Relaxed structures from a DFT study of Nb on Al's site in GaAl7N8 (Cm)

They can include metastable forms and reference structures, such as a clean host or a free molecule. Learned potentials proposed many of the starting structures, and made any amorphous part.

A periodic cell (Al27Ga4N32Nb, charge -2), relaxed in r2SCAN with forces of up to 0.42 eV/Å left:
64
Lattice="-5.0094 -6.2314 -5.3961 5.0094 -6.2314 5.3961 -5.0098 -6.2314 5.3975" pbc="T T T"
Al -5.017 -7.799 -2.693
Al -2.481 -9.356 -1.787
N -4.365 -9.329 -1.842
Al -2.538 -6.263 -1.759
N -4.43 -6.244 -1.8
Al -2.496 -3.119 -1.767
N -7.21 -9.038 -0.197
Ga -9.959 -12.441 -0.012
Ga -5.134 -9.436 0.019
N -1.862 -9.369 -0.008
Al -5.022 -6.261 -0.003
N -1.986 -6.264 0.036
Ga -0.046 -6.222 0.016
N -1.911 -3.107 0.03
Al -0.009 -3.112 0.014
Al -2.445 -10.935 0.918
N 0.637 -10.86 0.897
Nb -6.993 -10.837 0.864
N -4.392 -7.781 0.891
Al -2.511 -7.848 0.895
Al -2.515 -4.685 0.899
N 0.577 -4.634 0.949
N 0.605 -1.597 0.925
N 0.549 -7.774 0.954
N -4.255 -11.152 1.062
N -1.899 -13.989 2.637
N -6.919 -14.013 2.697
Al -5.021 -13.998 2.671
N -1.848 -10.906 2.725
Al 0.052 -10.904 2.667
Al -5.022 -7.848 2.652
N -1.908 -7.83 2.678
Al -0.018 -7.792 2.714
N -1.933 -4.673 2.698
Al -4.961 -10.907 2.757
Al -0.025 -4.658 2.766
N -6.832 -10.942 2.967
N -4.485 -15.584 3.511
Al -2.593 -15.526 3.487
N -4.401 -6.26 3.511
N -4.368 -12.498 3.612
Al -2.478 -12.468 3.6
Al -2.491 -9.362 3.602
N -4.382 -9.34 3.631
N 0.625 -9.345 3.565
Al -2.514 -6.278 3.558
N 0.625 -6.24 3.571
Al 2.513 -6.24 3.584
N -1.852 -6.479 5.275
Al -4.911 -15.569 5.377
N -1.914 -12.407 5.412
N -1.963 -9.388 5.408
Ga -0.016 -9.363 5.399
Al 0.021 -6.239 5.358
N 3.109 -6.244 5.355
Al -2.583 -13.928 6.296
N 0.609 -10.959 6.297
Al -2.539 -10.903 6.313
Al -2.526 -7.837 6.298
N 0.623 -7.791 6.296
Al 2.505 -7.76 6.272
N -1.916 -14.036 8.084
N -1.912 -10.92 8.088
Al -0.019 -10.929 8.068

A periodic cell (Al27Ga4N32Nb, charge -2, atomic moments summing to 1.3 μB), relaxed in r2SCAN with forces of up to 0.28 eV/Å left:
64
Lattice="-5.0094 -6.2314 -5.3961 5.0094 -6.2314 5.3961 -5.0098 -6.2314 5.3975" pbc="T T T"
Al -4.99 -7.82 -2.68
Al -2.436 -9.352 -1.783
N -4.333 -9.348 -1.822
N -4.417 -6.26 -1.787
Al -2.532 -6.246 -1.776
Al -4.963 -12.394 0.035
N -1.768 -9.334 -0.029
Al -5.004 -6.293 0.002
N -1.99 -6.243 0.016
Ga -0.055 -6.199 -0.002
N -1.914 -3.109 0.035
Al -0.01 -3.123 -0.003
Ga -4.984 -9.568 0.101
Nb -7.181 -10.813 0.838
Al -2.223 -10.919 0.913
N 0.482 -10.928 0.945
Al -2.463 -7.852 0.883
N -4.361 -7.808 0.897
Al -2.522 -4.683 0.896
N 0.591 -4.626 0.933
N 0.615 -1.623 0.924
N -4.031 -11.078 1.021
N 0.506 -7.691 1.009
N -6.926 -13.993 2.682
Al -5.037 -13.996 2.655
N -1.884 -14.01 2.67
Al -4.952 -10.921 2.653
Al 0.039 -10.916 2.726
Al -5.01 -7.835 2.651
N -1.92 -7.831 2.694
N -1.918 -4.669 2.693
Al -0.001 -4.651 2.742
N -1.831 -10.908 2.784
Al -0.037 -7.765 2.751
N -6.862 -10.905 2.906
N -4.523 -15.59 3.42
Al -2.626 -15.543 3.476
N -4.394 -6.255 3.506
Al -2.51 -6.27 3.539
N -4.38 -12.488 3.582
Al -2.483 -12.472 3.603
N -4.406 -9.355 3.605
Al -2.508 -9.368 3.604
N 0.631 -9.331 3.571
Al 2.516 -9.329 3.64
N 0.603 -6.213 3.615
Al 2.497 -6.24 3.59
N -2.726 -15.382 5.261
N -1.877 -6.408 5.28
N 3.131 -6.285 5.338
Al -4.738 -15.542 5.369
N -1.903 -12.451 5.412
N -1.96 -9.377 5.409
Ga -0.011 -9.35 5.403
Ga -4.958 -6.262 5.373
Al -2.623 -13.928 6.316
N 0.602 -10.97 6.281
Al -2.528 -10.914 6.303
Al -2.52 -7.824 6.292
N 0.621 -7.759 6.291
Al 2.51 -7.761 6.287
Al -0.038 -10.939 8.047
N -1.912 -14.032 8.078
N -1.923 -10.934 8.08

A periodic cell (Al27Ga4N32Nb, charge -4), relaxed in r2SCAN with forces of up to 0.30 eV/Å left:
64
Lattice="-5.0094 -6.2314 -5.3961 5.0094 -6.2314 5.3961 -5.0098 -6.2314 5.3975" pbc="T T T"
Al -4.99 -7.826 -2.665
N -4.319 -9.33 -1.813
Al -2.435 -9.335 -1.777
N -4.416 -6.276 -1.772
Al -2.533 -6.248 -1.756
N -1.696 -9.261 -0.069
Al -5.005 -6.29 0.009
N -1.98 -6.238 0.035
Ga -0.042 -6.184 -0.009
Al -0.017 -3.138 -0.009
Al -5.004 -12.243 0.146
N -1.917 -3.094 0.054
Ga -4.981 -9.637 0.172
Al -1.981 -10.887 0.914
N 0.343 -10.912 0.939
Nb -7.076 -10.84 0.867
Al -2.458 -7.851 0.881
N -4.337 -7.78 0.886
Al -2.526 -4.671 0.889
N 0.603 -1.65 0.944
N -3.773 -10.97 0.99
N 0.535 -7.677 1.024
N 0.583 -4.624 0.965
Al -5.005 -10.923 2.482
Al -5.039 -13.935 2.631
Al -5.024 -7.879 2.619
N -6.927 -13.987 2.682
N -1.879 -13.998 2.684
N -1.914 -7.84 2.683
N -1.928 -4.672 2.682
Al 0.099 -10.903 2.764
Al -0.033 -7.729 2.772
Al -0.014 -4.642 2.806
N -1.758 -10.902 2.857
N -6.966 -10.9 2.974
N -4.501 -15.56 3.396
Al -2.608 -15.545 3.489
N -4.409 -6.259 3.453
Al -2.529 -6.281 3.531
N -4.364 -12.456 3.578
Al -2.479 -12.447 3.609
N -4.411 -9.366 3.608
Al -2.519 -9.379 3.604
N 0.627 -9.288 3.588
Al 2.488 -6.229 3.622
Al 2.508 -9.317 3.656
N 0.601 -6.197 3.658
N -2.703 -15.416 5.277
N -1.992 -6.452 5.254
Ga -4.889 -6.293 5.342
N 3.202 -6.311 5.324
Al -4.706 -15.517 5.356
N -1.902 -12.461 5.434
N -1.972 -9.391 5.427
Ga -0.022 -9.296 5.411
Al -2.597 -13.959 6.33
Al -2.538 -10.923 6.321
N 0.594 -10.946 6.266
Al -2.535 -7.83 6.295
N 0.641 -7.715 6.283
Al 2.52 -7.732 6.291
Al -0.033 -10.92 8.039
N -1.92 -14.018 8.096
N -1.918 -10.924 8.093

A periodic cell (Al27Ga4N32Nb, charge -4, atomic moments summing to 1.2 μB), relaxed in r2SCAN with forces of up to 0.32 eV/Å left:
64
Lattice="-5.0094 -6.2314 -5.3961 5.0094 -6.2314 5.3961 -5.0098 -6.2314 5.3975" pbc="T T T"
Al -4.98 -7.812 -2.676
N -4.303 -9.322 -1.841
Al -2.428 -9.344 -1.779
N -4.41 -6.257 -1.785
Al -2.515 -6.241 -1.794
Al -2.482 -3.09 -1.751
N -1.746 -9.304 -0.042
Al -4.991 -6.285 0.002
N -1.979 -6.251 0.024
Ga -0.049 -6.185 -0.006
Al -0.005 -3.116 0.003
Al -5.013 -12.31 0.05
Ga -5.002 -9.605 0.149
N -1.908 -3.084 0.058
Nb -7.153 -10.778 0.83
Al -2.12 -10.903 0.928
N 0.367 -10.896 0.937
N -4.328 -7.764 0.896
Al -2.457 -7.846 0.881
Al -2.514 -4.679 0.873
N 0.62 -1.617 0.933
N -3.927 -11.055 1.026
N 0.517 -7.669 1.024
N 0.59 -4.619 0.952
Al -5.024 -13.966 2.645
Al -4.999 -10.881 2.59
Al -5.013 -7.858 2.628
N -6.904 -14.008 2.698
N -1.874 -14.005 2.684
Al 0.071 -10.901 2.738
N -1.909 -7.842 2.681
N -1.919 -4.676 2.662
N -1.798 -10.903 2.832
Al -0.032 -7.743 2.764
Al -0.01 -4.634 2.788
N -6.858 -10.901 3.039
N -4.514 -15.579 3.395
Al -2.609 -15.563 3.485
N -4.388 -6.255 3.486
Al -2.501 -6.273 3.546
N -4.367 -12.467 3.581
Al -2.481 -12.463 3.618
Al -2.501 -9.363 3.622
N -4.39 -9.342 3.621
N 0.636 -9.307 3.585
N 0.62 -6.199 3.623
Al 2.5 -6.228 3.619
N -2.765 -15.363 5.25
N -1.866 -6.521 5.225
N 3.17 -6.289 5.344
Al -4.728 -15.518 5.361
N -1.893 -12.461 5.434
N -1.962 -9.396 5.436
Ga -0.017 -9.312 5.414
Ga -4.916 -6.257 5.363
Al -2.603 -13.955 6.342
N 0.606 -10.95 6.268
Al -2.53 -10.923 6.321
Al -2.509 -7.801 6.31
N 0.634 -7.725 6.288
Al 2.514 -7.737 6.297
Al -0.024 -10.934 8.04
N -1.909 -14.004 8.11
N -1.908 -10.933 8.092

A periodic cell (Al27Ga4N32Nb, charge -3, atomic moments summing to 0.6 μB), relaxed in r2SCAN with forces of up to 0.30 eV/Å left:
64
Lattice="-5.0094 -6.2314 -5.3961 5.0094 -6.2314 5.3961 -5.0098 -6.2314 5.3975" pbc="T T T"
Al -4.995 -7.826 -2.673
N -4.322 -9.336 -1.822
Al -2.44 -9.349 -1.782
N -4.422 -6.268 -1.786
Al -2.537 -6.255 -1.769
Al -2.497 -3.109 -1.759
Al -5.012 -12.328 0.038
N -1.753 -9.322 -0.038
Al -5.006 -6.296 0
N -1.984 -6.248 0.021
Ga -0.05 -6.192 -0.01
N -1.921 -3.106 0.039
Al -0.017 -3.13 -0.001
Ga -5.016 -9.607 0.14
Nb -7.112 -10.782 0.828
Al -2.163 -10.918 0.916
N 0.466 -10.925 0.938
Al -2.461 -7.851 0.884
N -4.341 -7.79 0.887
Al -2.527 -4.686 0.887
N 0.605 -1.635 0.933
N -3.959 -11.076 1.022
N 0.516 -7.693 1.006
N 0.582 -4.627 0.951
Al -5.037 -13.977 2.644
Al -4.995 -10.888 2.595
Al -5.022 -7.864 2.624
N -6.924 -13.998 2.685
N -1.889 -14.009 2.67
Al 0.063 -10.915 2.726
N -1.914 -7.838 2.691
N -1.931 -4.681 2.682
N -1.805 -10.906 2.803
Al -0.033 -7.758 2.753
Al -0.016 -4.643 2.781
N -6.898 -10.925 2.934
N -4.517 -15.583 3.41
Al -2.617 -15.553 3.473
N -4.403 -6.266 3.484
Al -2.521 -6.282 3.548
N -4.381 -12.47 3.571
Al -2.49 -12.463 3.598
N -4.407 -9.356 3.613
Al -2.512 -9.372 3.606
N 0.628 -9.323 3.573
N 0.603 -6.212 3.619
Al 2.491 -6.24 3.601
N -2.715 -15.391 5.257
N -1.918 -6.44 5.283
N 3.157 -6.293 5.333
Al -4.729 -15.545 5.364
N -1.908 -12.457 5.416
N -1.968 -9.39 5.417
Ga -0.018 -9.331 5.405
Ga -4.93 -6.27 5.362
Al -2.61 -13.944 6.322
N 0.595 -10.964 6.271
Al -2.538 -10.922 6.312
Al -2.531 -7.834 6.297
N 0.615 -7.734 6.281
Al 2.502 -7.75 6.282
Al -0.036 -10.94 8.042
N -1.922 -14.03 8.087
N -1.92 -10.936 8.085

A periodic cell (Al27Ga4N32Nb, charge -3, atomic moments summing to 1.9 μB), relaxed in r2SCAN:
64
Lattice="-5.0094 -6.2314 -5.3961 5.0094 -6.2314 5.3961 -5.0098 -6.2314 5.3975" pbc="T T T"
Al -4.981 -7.823 -2.687
Al -2.425 -9.356 -1.787
N -4.309 -9.346 -1.845
N -4.415 -6.262 -1.794
Al -2.519 -6.249 -1.799
Al -2.477 -3.126 -1.788
Al -4.983 -12.393 0.045
N -1.783 -9.328 -0.029
Al -4.996 -6.299 -0.001
N -1.996 -6.26 0.013
Ga -0.063 -6.196 -0.006
N -1.909 -3.108 0.027
Al -0.007 -3.12 -0.006
Ga -5.014 -9.554 0.08
Nb -7.246 -10.718 0.768
Al -2.225 -10.916 0.924
N 0.42 -10.892 0.937
N -4.351 -7.8 0.901
Al -2.463 -7.849 0.894
Al -2.516 -4.691 0.875
N 0.595 -4.624 0.928
N 0.621 -1.616 0.918
N -4.046 -11.061 1.02
N 0.484 -7.665 1.039
Al -5.031 -14.002 2.649
N -6.914 -14.011 2.689
N -1.871 -14.024 2.668
Al -4.966 -10.931 2.658
Al 0.039 -10.913 2.723
Al -5.001 -7.836 2.652
N -1.927 -7.834 2.704
N -1.906 -4.68 2.66
Al 0.002 -4.65 2.741
N -1.837 -10.917 2.8
Al -0.048 -7.758 2.773
N -6.82 -10.937 2.956
N -4.542 -15.605 3.391
Al -2.629 -15.57 3.468
N -4.385 -6.258 3.51
N -4.366 -12.502 3.583
Al -2.477 -12.495 3.617
N -4.4 -9.356 3.606
Al -2.507 -9.369 3.618
N 0.634 -9.332 3.576
Al -2.492 -6.255 3.583
N 0.611 -6.205 3.625
Al 2.497 -6.244 3.607
N -2.821 -15.297 5.218
N -1.823 -6.487 5.278
Al -4.759 -15.512 5.358
N -1.894 -12.458 5.425
N -1.958 -9.396 5.423
Ga -0.01 -9.345 5.409
N 3.134 -6.281 5.351
Ga -4.946 -6.244 5.377
Al -2.632 -13.927 6.343
N 0.607 -10.975 6.273
Al -2.526 -10.924 6.308
Al -2.505 -7.815 6.301
N 0.641 -7.758 6.295
Al 2.521 -7.768 6.286
Al -0.036 -10.955 8.038
N -1.901 -14.02 8.1
N -1.92 -10.949 8.084

A periodic cell (Al27Ga4N32Nb, charge -1, atomic moments summing to 0.8 μB), relaxed in r2SCAN with forces of up to 0.30 eV/Å left:
64
Lattice="-5.0094 -6.2314 -5.3961 5.0094 -6.2314 5.3961 -5.0098 -6.2314 5.3975" pbc="T T T"
Al -5.022 -7.796 -2.692
Al -2.487 -9.354 -1.803
N -4.376 -9.347 -1.84
N -4.447 -6.244 -1.786
Al -2.553 -6.274 -1.731
N -6.963 -9.094 -0.178
Ga -9.989 -12.437 0.005
N -1.903 -9.357 -0.007
Ga -5.034 -9.312 0.011
Ga -0.023 -6.224 -0.008
N -1.909 -3.097 0.046
Al -0.009 -3.108 0.01
N -1.966 -6.259 0.051
N -4.413 -10.974 0.919
Al -2.511 -10.911 0.899
N 0.619 -10.858 0.921
Nb -7.074 -10.84 0.939
Al -2.502 -7.822 0.914
N 0.594 -7.805 0.919
N -4.383 -7.742 0.928
Al -2.506 -4.675 0.909
N 0.59 -4.639 0.928
N 0.597 -1.591 0.93
N -6.924 -14.012 2.703
Al -5.022 -13.994 2.692
N -1.901 -13.991 2.664
Al -5.007 -10.876 2.74
N -1.896 -10.902 2.696
Al 0.022 -10.9 2.683
Al -5.03 -7.82 2.689
N -1.895 -7.825 2.68
Al -0.006 -7.793 2.698
N -1.917 -4.673 2.712
Al -0.012 -4.669 2.718
N -6.867 -10.941 3.016
Al -2.557 -15.536 3.512
N -4.41 -6.245 3.537
N -4.452 -15.57 3.566
N -4.369 -12.461 3.566
Al -2.481 -12.457 3.599
Al -2.499 -9.353 3.602
N -4.392 -9.331 3.622
N 0.608 -9.341 3.573
Al -2.52 -6.277 3.558
N 0.607 -6.232 3.574
Al 2.501 -6.229 3.588
Al 2.494 -9.336 3.654
N -1.865 -6.462 5.271
Al -4.983 -15.586 5.399
Al -0.009 -12.458 5.41
N -1.909 -12.42 5.407
N -1.962 -9.385 5.406
Ga -0.018 -9.349 5.409
Al -0.004 -6.273 5.364
N 3.063 -6.229 5.376
Al -2.537 -13.958 6.293
Al -2.527 -10.906 6.312
N 0.615 -10.936 6.32
Al -2.533 -7.832 6.295
N 0.623 -7.768 6.321
Al 2.507 -7.765 6.293
N -1.923 -14.03 8.094
N -1.905 -10.911 8.093
Al -0.01 -10.912 8.092

A periodic cell (Al27Ga4N32Nb, charge -1, atomic moments summing to 2 μB), relaxed in r2SCAN with forces of up to 0.14 eV/Å left:
64
Lattice="-5.0094 -6.2314 -5.3961 5.0094 -6.2314 5.3961 -5.0098 -6.2314 5.3975" pbc="T T T"
Al -5.011 -7.785 -2.713
N -4.364 -9.346 -1.874
Al -2.482 -9.348 -1.816
N -4.432 -6.237 -1.786
Al -2.529 -6.274 -1.724
N -6.897 -9.132 -0.201
N -1.994 -12.441 -0.011
Al 0 -9.353 0.003
Ga -5.005 -9.295 -0.045
N -1.931 -9.348 -0.011
Ga -0.012 -6.242 0.004
N -1.92 -3.085 0.006
Al -0.02 -3.108 -0.004
N -1.962 -6.268 0.055
N -4.485 -10.933 0.934
Al -2.526 -10.895 0.916
N 0.498 -10.883 0.909
N -4.385 -7.75 0.933
Al -2.504 -7.816 0.923
N 0.599 -7.82 0.922
Al -2.498 -4.665 0.881
N 0.597 -4.638 0.911
N 0.607 -1.589 0.909
Nb -7.319 -10.815 1.017
N -1.889 -13.996 2.644
N -6.915 -14.01 2.699
Al -5.013 -14.009 2.699
N -1.928 -10.907 2.719
Al -0.007 -10.898 2.692
Al -5.006 -7.785 2.707
N -1.894 -7.822 2.686
Al -0.002 -7.798 2.697
N -1.906 -4.67 2.681
Al -0.009 -4.669 2.69
Al -4.953 -10.915 2.79
N -6.787 -10.967 3.038
Al -2.527 -15.545 3.51
N -4.383 -6.225 3.549
N -4.432 -15.575 3.582
N -4.344 -12.495 3.582
Al -2.463 -12.487 3.623
N -4.387 -9.324 3.613
Al -2.496 -9.344 3.614
N 0.597 -9.345 3.578
Al 2.506 -9.34 3.556
Al -2.49 -6.254 3.562
N 0.599 -6.223 3.573
Al 2.495 -6.206 3.589
N -1.857 -6.409 5.282
N -1.91 -12.457 5.432
Al -0.016 -12.463 5.417
N -1.96 -9.383 5.414
Ga -0.013 -9.35 5.408
Al -0.001 -6.269 5.367
Ga 4.991 -6.226 5.385
Al -2.512 -14.062 6.336
Al -2.517 -10.922 6.308
N 0.619 -10.938 6.318
Al -2.514 -7.817 6.284
N 0.617 -7.76 6.324
Al 2.501 -7.772 6.278
N -1.876 -13.964 8.133
N -1.895 -10.899 8.093
Al 0.001 -10.907 8.093

A periodic cell (Al27Ga4N32Nb, charge +1, atomic moments summing to 0.8 μB), relaxed in r2SCAN with forces of up to 0.23 eV/Å left:
64
Lattice="-5.0094 -6.2314 -5.3961 5.0094 -6.2314 5.3961 -5.0098 -6.2314 5.3975" pbc="T T T"
Al -5.011 -7.784 -2.701
N -4.38 -9.344 -1.854
Al -2.483 -9.357 -1.813
N -4.43 -6.231 -1.794
Al -2.537 -6.282 -1.741
N -6.953 -9.209 -0.1
N -1.927 -9.354 0
Ga -4.96 -9.3 -0.033
Al -0.022 -9.323 -0.011
N -1.957 -6.246 0.032
Ga -0.009 -6.227 0.006
N -1.897 -3.111 0.03
Al 0.005 -3.113 0.012
Nb -7.355 -10.85 0.911
N -4.49 -10.935 0.924
Al -2.534 -10.904 0.904
N 0.586 -10.858 0.924
N -4.397 -7.751 0.927
Al -2.502 -7.802 0.918
N 0.609 -7.818 0.92
Al -2.501 -4.675 0.912
N 0.608 -4.641 0.924
N 0.609 -1.579 0.92
N -6.914 -14.015 2.703
Al -5.013 -14.012 2.7
N -1.894 -14.003 2.682
N -1.919 -10.901 2.693
Al -0.019 -10.895 2.724
Al -5.009 -7.793 2.705
N -1.892 -7.813 2.693
Al 0.003 -7.797 2.699
N -1.903 -4.673 2.715
Al 0 -4.675 2.699
Al -4.959 -10.908 2.763
N -6.874 -10.938 2.861
Al -2.54 -15.55 3.51
N -4.433 -15.576 3.59
N -4.374 -12.475 3.573
Al -2.482 -12.464 3.6
N -4.41 -9.338 3.609
Al -2.508 -9.346 3.601
N 0.624 -9.348 3.569
Al -2.499 -6.261 3.558
N -4.389 -6.235 3.558
N 0.605 -6.235 3.578
Al 2.502 -6.23 3.582
Al 2.509 -9.321 3.654
N -1.852 -6.354 5.342
Al 0.002 -12.45 5.408
N -1.899 -12.437 5.398
N -1.953 -9.367 5.396
Ga -0.006 -9.356 5.408
Al 0.052 -6.282 5.368
N 3.033 -6.224 5.388
Ga 4.993 -6.238 5.382
Al -2.522 -13.944 6.309
Al -2.51 -10.905 6.304
N 0.62 -10.936 6.325
Al -2.517 -7.837 6.307
N 0.625 -7.772 6.325
Al 2.512 -7.785 6.301
N -1.902 -14.033 8.093
N -1.898 -10.914 8.093
Al -0.002 -10.91 8.095

A periodic cell (Al27Ga4N32Nb, charge +2), relaxed in r2SCAN with forces of up to 0.13 eV/Å left:
64
Lattice="-5.0094 -6.2314 -5.3961 5.0094 -6.2314 5.3961 -5.0098 -6.2314 5.3975" pbc="T T T"
Al -5.022 -7.856 -2.711
Al -7.521 -9.354 -1.812
N -4.376 -9.358 -1.834
Al -2.484 -9.354 -1.811
N -4.394 -6.286 -1.771
Al -2.442 -6.264 -1.786
Al -2.416 -3.085 -1.781
N -6.972 -9.34 -0.008
Ga -5.017 -9.344 -0.008
N -1.9 -9.349 0
N -1.958 -6.234 0.008
Ga -0.003 -6.223 0.011
N -1.899 -3.111 0.013
Al 0.006 -3.126 0.015
Al -5.02 -6.252 0.067
Al -2.539 -10.898 0.849
Al -7.44 -10.909 0.872
N -4.413 -10.938 0.928
N 0.633 -10.873 0.86
N -4.388 -7.772 0.928
Al -2.5 -7.797 0.905
N 0.615 -7.829 0.924
Al -2.494 -4.669 0.91
N 0.617 -4.641 0.928
N 0.616 -1.586 0.924
N -6.901 -14.024 2.697
Al -5.004 -14.018 2.695
N -1.897 -14.018 2.702
N -6.96 -10.909 2.704
Al -5.023 -10.905 2.703
N -1.898 -10.897 2.701
Nb 0.055 -10.901 2.701
Al -5.006 -7.789 2.694
N -1.897 -7.797 2.701
Al -0.012 -7.723 2.683
N -1.895 -4.669 2.7
Al 0.001 -4.672 2.703
N -4.377 -6.232 3.54
N -4.412 -15.576 3.578
N -4.401 -12.458 3.559
Al -2.526 -12.508 3.624
N -4.437 -9.35 3.602
Al -2.552 -9.298 3.618
N 0.647 -9.288 3.589
Al -2.483 -6.223 3.589
N 0.598 -6.22 3.602
Al 2.497 -6.222 3.581
Al -5.019 -15.53 5.346
Ga -5.036 -6.29 5.339
N -1.902 -12.463 5.396
N -1.965 -9.349 5.393
N -1.903 -6.238 5.392
Al 0.003 -6.233 5.392
N 3.047 -6.228 5.393
Ga -0.027 -9.333 5.472
Al -2.501 -14.02 6.306
Al -2.506 -10.911 6.309
N 0.618 -10.94 6.309
Al -2.501 -7.781 6.304
Al 2.507 -7.79 6.303
N 0.62 -7.744 6.32
N -1.894 -14.009 8.096
N -1.891 -10.909 8.094
Al 0.003 -10.905 8.095

A periodic cell (Al27Ga4N32Nb, atomic moments summing to 1.5 μB), relaxed in r2SCAN with forces of up to 0.27 eV/Å left:
64
Lattice="-5.0094 -6.2314 -5.3961 5.0094 -6.2314 5.3961 -5.0098 -6.2314 5.3975" pbc="T T T"
Al -5.026 -7.851 -2.687
N -4.38 -9.384 -1.842
Al -2.492 -9.357 -1.812
Al -2.494 -6.29 -1.767
Al -2.455 -3.058 -1.763
N -4.37 -6.44 -1.677
N -6.948 -9.331 -0.017
Ga -5.003 -9.345 -0.01
N -1.913 -9.345 -0.009
N -1.939 -6.235 0.022
Ga 0.003 -6.228 0.01
N -1.883 -3.113 0.028
Al 0.016 -3.118 0.017
Al -5.024 -6.274 0.055
Al -7.482 -10.908 0.838
N -4.423 -10.934 0.928
Al -2.515 -10.9 0.908
N -4.389 -7.788 0.948
Al -2.505 -7.8 0.912
N 0.605 -7.832 0.925
Al -2.508 -4.671 0.902
N 0.617 -4.644 0.927
N 0.606 -1.576 0.928
N -6.895 -14.03 2.693
Al -5.004 -14.005 2.695
N -1.906 -14.025 2.702
N -7.009 -10.907 2.704
Al -5.04 -10.908 2.705
N -1.964 -10.901 2.699
Nb 0.257 -10.898 2.703
Al -5.003 -7.799 2.702
N -1.904 -7.794 2.704
Al -0.016 -7.73 2.704
N -1.909 -4.669 2.699
Al -0.011 -4.672 2.695
N -4.381 -6.244 3.526
N -4.417 -15.563 3.556
Al -2.52 -15.575 3.586
N -4.407 -12.456 3.569
Al -2.495 -12.458 3.596
N -4.445 -9.354 3.608
Al -2.523 -9.353 3.591
Al -2.493 -6.234 3.591
N 0.594 -6.196 3.591
Al 2.491 -6.222 3.581
N 0.685 -9.139 3.678
Al -5.025 -15.55 5.336
N -1.915 -12.468 5.408
N -1.975 -9.344 5.401
Ga -0.031 -9.312 5.445
N -1.885 -6.246 5.386
Al 0.016 -6.23 5.391
N 3.036 -6.232 5.385
N -4.344 -17.103 6.079
Al -2.509 -14.026 6.303
Al -2.505 -10.91 6.304
N 0.604 -10.937 6.301
Al -2.509 -7.777 6.304
Al 2.503 -7.787 6.307
N 0.619 -7.734 6.335
N -1.883 -14.001 8.089
N -1.888 -10.909 8.092
Al 0.007 -10.907 8.09
Ga -0.03 -12.489 10.735

A periodic cell (Al27Ga4N32Nb, charge -2), relaxed in r2SCAN with forces of up to 0.24 eV/Å left:
64
Lattice="-5.0094 -6.2314 -5.3961 5.0094 -6.2314 5.3961 -5.0098 -6.2314 5.3975" pbc="T T T"
Al -5.06 -7.855 -2.679
N -4.41 -9.406 -1.854
Al -2.523 -9.332 -1.811
Al -2.592 -6.21 -1.831
N -4.442 -6.536 -1.612
Ga -5.022 -9.356 -0.005
N -6.964 -9.347 -0.013
N -1.943 -9.33 -0.015
N -1.957 -6.233 -0.004
Ga -0.021 -6.227 -0.017
N -1.889 -3.111 0.027
Al 0.002 -3.119 0.006
Al -7.552 -10.932 0.912
N -4.378 -10.937 0.912
Al -2.474 -10.899 0.93
Al -2.532 -7.783 0.893
N 0.582 -7.829 0.918
Al -2.54 -4.674 0.86
N 0.597 -4.646 0.924
N 0.576 -1.584 0.929
N -4.412 -7.8 0.97
N -6.905 -14.016 2.707
Al -5.023 -13.981 2.697
N -1.937 -14.049 2.694
N -6.838 -10.856 2.701
Al -4.987 -10.897 2.701
N -1.913 -10.906 2.707
Nb 0.513 -10.919 2.7
Al -5.019 -7.82 2.716
N -1.923 -7.78 2.69
Al -0.038 -7.744 2.702
N -1.943 -4.673 2.682
Al -0.045 -4.679 2.684
N -4.445 -15.548 3.543
N -4.406 -6.253 3.518
Al -2.551 -15.587 3.595
N -4.366 -12.459 3.57
Al -2.449 -12.451 3.595
Al -2.482 -9.364 3.589
N -4.396 -9.343 3.622
Al 2.513 -9.335 3.618
Al -2.518 -6.231 3.594
N 0.57 -6.19 3.576
Al 2.465 -6.233 3.582
N 0.671 -9.08 3.714
Al -5.058 -15.549 5.331
Ga 4.953 -6.252 5.346
N -1.951 -12.474 5.44
N -2.002 -9.328 5.427
Ga -0.059 -9.312 5.436
N -1.885 -6.24 5.373
Al 0.007 -6.222 5.389
N 3.009 -6.245 5.381
Al -0.054 -12.52 5.462
N -4.383 -17.095 5.975
Al -2.532 -14.056 6.322
Al -2.525 -10.905 6.313
N 0.573 -10.942 6.313
Al 2.479 -7.799 6.301
Al -2.541 -7.729 6.333
N 0.599 -7.728 6.34
N -1.894 -14.003 8.102
N -1.913 -10.904 8.106
Al -0.017 -10.904 8.1

A periodic cell (Al27Ga4N32Nb, charge -2, atomic moments summing to 1.3 μB), relaxed in r2SCAN with forces of up to 0.22 eV/Å left:
64
Lattice="-5.0094 -6.2314 -5.3961 5.0094 -6.2314 5.3961 -5.0098 -6.2314 5.3975" pbc="T T T"
Al -5.052 -7.795 -2.67
N -4.403 -9.358 -1.842
Al -2.511 -9.351 -1.793
Al -2.519 -6.248 -1.779
Al -2.208 -3.066 -1.801
N -4.387 -6.368 -1.735
N -6.913 -12.482 0.025
Ga -0.046 -12.464 0.02
N -1.929 -9.354 0.009
Al -0.017 -9.351 0.03
N -6.968 -9.341 0.015
Ga -5.017 -9.34 0
N -1.962 -6.227 0.017
Ga -0.026 -6.231 -0.027
N -1.826 -3.135 0.043
N 0.654 -10.894 0.785
N -4.424 -10.959 0.883
Al -7.509 -10.917 0.907
Al -2.529 -10.924 0.906
N -4.387 -7.761 0.909
Al -2.516 -7.792 0.911
N 0.607 -7.784 0.884
Al -2.506 -4.667 0.934
N 0.57 -4.682 0.952
N 0.561 -1.555 0.965
Al -5.027 -14.054 2.674
N -1.944 -14.051 2.71
N -6.916 -14.023 2.732
N -2.08 -10.957 2.684
N -6.862 -10.939 2.704
Al -4.941 -10.929 2.687
Al -4.923 -7.769 2.692
N -1.935 -7.753 2.711
Al -0.024 -7.73 2.663
N -1.913 -4.663 2.741
Al -0.031 -4.664 2.72
Nb 0.129 -10.557 2.946
N 1.051 -8.984 3.438
N -4.411 -12.505 3.547
N -4.447 -15.576 3.615
Al -2.551 -15.584 3.619
Al -2.514 -12.482 3.605
Al -2.412 -9.384 3.649
N -4.429 -9.35 3.603
Al 2.478 -6.265 3.594
N -4.38 -6.246 3.603
Al -2.508 -6.22 3.633
N 0.569 -6.194 3.59
Ga -0.182 -9.523 5.332
N -1.934 -12.462 5.417
Al -0.013 -12.408 5.398
Al -4.921 -9.345 5.436
Al -0.005 -6.284 5.391
N 3.006 -6.263 5.394
N -2.208 -9.332 5.539
Al -2.501 -14.017 6.326
N 0.562 -7.842 6.282
Al 2.462 -7.841 6.29
N 0.641 -10.984 6.45
Al -2.56 -10.936 6.356
Al -2.566 -7.755 6.365
N -1.768 -13.947 8.061
N -1.917 -10.923 8.139
Al -0.012 -10.926 8.161
